Simulation summary

When C16H22O2 in P-1, no. 2 is calculated with r²SCAN, the r2SCAN gap without the coupling is 4.39 eV.

When Ni3IrGa4 in I4/mmm is calculated with r²SCAN, the interband ε2 (0.5 eV) is 80, the interband ε2 (0.75 eV) is 69, the interband ε2 (1 eV) is 41, the interband ε2 (1.25 eV) is 21, the interband ε2 (1.5 eV) is 15 and the interband ε2 (2 eV) is 12.

When Cs1 Cu1 Nd2 Se4 in Cmcm, no. 63 is calculated with r2SCAN+rVV10, the electron density of states mass is 0.75 m_e, the effective density of conduction states at 300 K is 1.6e+19 per cm³, the distance to the next conduction band is 0.00 eV, the hole mass is 1.3 m_e, the hole density of states mass is 1.4 m_e and the effective density of valence states at 300 K is 4.2e+19 per cm³.

We ran r2SCAN+rVV10 on F8 In2 Si1 in C2/m, no. 12 and found that its nearest neighbours (Si–F) is 1.68 Å and its nearest neighbours (In–F) is 2.03 Å.

We ran r2SCAN+rVV10 on Sr2Bi4Sb in Fmmm and found that its states at the Fermi level per eV per atom of its element (Sr 4d) is 0.26, its states at the Fermi level per eV per atom of its element (Bi 6s) is 0.037, its states at the Fermi level per eV per atom of its element (Bi 6p) is 0.54, its states at the Fermi level per eV per atom of its element (Sb 5s) is 0.057 and its states at the Fermi level per eV per atom of its element (Sb 5p) is 0.66.

When SrMo2O4(PO4)2 in P21/c is calculated with r²SCAN, the field gradient Vzz (Sr) is -4.34 ×10²¹ V/m², the field gradient's asymmetry (Sr) is 0.64, the quadrupole coupling size (Sr) is 32.0 MHz and the highest NQR line (Sr) is 5.16 MHz.

We ran r2SCAN+rVV10 on In1 Te2 Zr1 in P-3m1, no. 164 and found that its reflectance (450 nm) is 33 %, its reflectance (550 nm) is 31 %, its reflectance (633 nm) is 42 % and its reflectance (650 nm) is 43 %.

When MgSnP2O7 in P-1 is calculated with r²SCAN, the nearest neighbours (P–O) is 1.51 Å, the nearest neighbours (Mg–O) is 1.97 Å and the nearest neighbours (Sn–O) is 2.19 Å.

We ran r²SCAN on Li2 Se3 Ti1 in C2/m, no. 12 and found that its energy of formation is -1.36 eV/atom.

We ran r2SCAN+rVV10 on (NH4)2Pt(C2O4)2·2H2O in P21/c and found that its cohesive energy with spin-orbit coupling is 4.43 eV/atom.

We ran HSE06 on Ba1 O3 Zn2 in Immm, no. 71 and found that its theoretical least direct gap is 3.71 eV and its theoretical band gap with spin-orbit coupling is 3.16 eV.

We ran r²SCAN on Au7 La1 Zn5 in Imm2, no. 44 and found that its absorption of a small sphere in water (400 to 700 nm) is 19 μm²/μm³ and its absorption of a small sphere in water (700 to 1350 nm) is 3.1 μm²/μm³.

We ran r2SCAN+rVV10 on Ni1 Rh1 Te4 in C2/m, no. 12 and found that its nearest neighbours (Ni–Te) is 2.58 Å and its nearest neighbours (Rh–Te) is 2.64 Å.

We ran r2SCAN+rVV10 shifted to the HSE06 gap on C13H11Br2NO in P-1, no. 2 and found that its refractive index at long wavelengths is 2.00, its electronic permittivity is 3.99, its refractive index at 589 nm is 2.17, its birefringence at long wavelengths is 0.754, its birefringence at 589 nm is 0.985 and its onset of direct absorption at 1 per μm is 2.65 eV.

When Ba2LaUO6 in I4/m is calculated with r2SCAN+U, the mean Bader charge (Ba) is 1.58 e, the mean Bader charge (La) is 2.11 e, the mean Bader charge (U) is 2.77 e and the mean Bader charge (O) is -1.34 e.

When RbFeBr4 in P21/m is calculated with r2SCAN+U+rVV10 shifted to the HSE06 gap, the refractive index at long wavelengths is 1.79, the electronic permittivity is 3.21, the refractive index at 589 nm is 1.88, the birefringence at long wavelengths is 0.025, the birefringence at 589 nm is 0.035 and the Abbe number is 9.1.

When La3Cu3Au in Imm2 is calculated with r²SCAN, the elastic constant (C11) is 70.9 GPa, the elastic constant (C12) is 45.0 GPa, the elastic constant (C13) is 41.3 GPa, the elastic constant (C22) is 77.1 GPa, the elastic constant (C23) is 59.6 GPa and the elastic constant (C33) is 74.2 GPa.

When RbEu2Cl6 in P-31m is calculated with r2SCAN+rVV10, the plasma frequency is 0.22 eV, the rms Fermi velocity is 0.22 ×10⁵ m/s, the resistivity times mean free path is 235 ×10⁻¹⁶ Ω m², the lowest plasma frequency is 0.08 eV, the highest plasma frequency is 0.26 eV and the resistivity times mean free path along best axis is 165 ×10⁻¹⁶ Ω m².

When Cr1 Li7 N4 in P4_2/nmc, no. 137 is calculated with r2SCAN shifted to the HSE06 gap, the refractive index at long wavelengths is 2.20, the electronic permittivity is 4.84, the refractive index at 589 nm is 2.31, the birefringence at long wavelengths is 0.005, the birefringence at 589 nm is 0.033 and the onset of direct absorption at 1 per μm is 2.70 eV.

When Co1 Hf1 Zn1 in Cmcm, no. 63 is calculated with r²SCAN (remark: metallic, and in good metals electrons carry most of the heat), the bulk over shear modulus is 2.10, the longitudinal sound speed is 4.83 km/s, the transverse sound speed is 2.61 km/s, the mean sound speed is 2.91 km/s, the Debye temperature is 353 K and the minimum lattice thermal conductivity is 0.93 W/(m K).

When Ba3 Cr2 O6 in R-3c, no. 167 is calculated with r2SCAN+U, the field gradient Vzz (Ba) is 15.1 ×10²¹ V/m², the field gradient's asymmetry (Ba) is 0.71, the quadrupole coupling size (Ba) is 86.3 MHz, the highest NQR line (Ba) is 46.7 MHz, the field gradient Vzz (O) is -3.97 ×10²¹ V/m² and the field gradient's asymmetry (O) is 0.59.

When the 121Sb Mössbauer spectrum of Ag1 K1 Sb1 Se3 in P2_1/m, no. 11 is calculated with r2SCAN+rVV10, the isomer shift against InSb (Sb) is -5.58 mm/s, the quadrupole coupling (Sb) is 1.22 mm/s, the field gradient Vzz (Sb) is -2.79 ×10²¹ V/m² and the field gradient's asymmetry (Sb) is 0.10.

When Ti4SnSbN2 in P-6m2 is calculated with r²SCAN, the permittivity at 633 nm (ε1) is -1.7 and the permittivity at 633 nm (ε2) is 18.

When MgMnO2 in Pmmn is calculated with r2SCAN+U, the net moment is 0.00 μB/atom.

We ran r²SCAN on Ag5 Ba2 S6 Y1 in C2/m, no. 12 and found that its elastic constant (C46) is 1.9 GPa.

We ran r²SCAN on BiRhTiO6 in P312 and found that its mean Bader charge (Bi) is 2.40 e, its mean Bader charge (Rh) is 1.60 e, its mean Bader charge (Ti) is 2.34 e and its mean Bader charge (O) is -1.06 e.

We ran r2SCAN+U on Co1 Ni1 O6 Y2 in P2_1/c, no. 14 and found that its mean Bader basin volume (Y) is 11.8 Å³, its mean Bader basin volume (Ni) is 8.1 Å³, its mean Bader basin volume (Co) is 6.7 Å³ and its mean Bader basin volume (O) is 11.4 Å³.

We ran r²SCAN on SrLa2Sn9 in P4/mmm and found that its interband ε2 (0.5 eV) is 71, its interband ε2 (0.75 eV) is 66, its interband ε2 (1 eV) is 65, its interband ε2 (1.25 eV) is 46, its interband ε2 (1.5 eV) is 35 and its interband ε2 (2 eV) is 19.

We ran r²SCAN on Fe3Si in Pm-3m and found that its electrons per atom (filled shells, Fe 3d) is 6.8, its band centre from the Fermi level (filled shells, Fe 3d) is -2.99 eV, its electrons per atom (filled shells, Si 3p) is 3.3 and its band centre from the Fermi level (filled shells, Si 3p) is -4.75 eV.

We ran r²SCAN on Cr2 Mo1 V3 in P4/mmm, no. 123 and found that its resistivity times mean free path along worst axis is 21.8 ×10⁻¹⁶ Ω m².

When Au5 Cu2 Pd5 in C2/m, no. 12 is calculated with r²SCAN, the interband ε2 (0.5 eV) is 44, the interband ε2 (0.75 eV) is 30, the interband ε2 (1 eV) is 31, the interband ε2 (1.25 eV) is 26, the interband ε2 (1.5 eV) is 21 and the interband ε2 (2 eV) is 16.

When Au1 Br3 Rb1 in C2/m, no. 12 is calculated with r2SCAN+rVV10, the elastic constant (C46) is -2.7 GPa.